| compound | case | method | remark | result |
|---|---|---|---|---|
| monoclinic La2SiO5 | N_O defect, 4e Wyckoff site, (x, y, z) = (0.29, 0.07, 0.37) | r2SCAN with HSE06 band edges | - | charge-state transition level (-1/0) referenced to the VBM 2.04 eV; charge-state transition level (-1/0) under the CBM 4.20 eV |
| famatinite (Cu3SbS4) | Si as a dilute alloying solute | r2SCAN | it replaces Sb | ΔH_sol at saturation -0.15 eV; solute relaxation volume -17.4 Å³ per solute atom |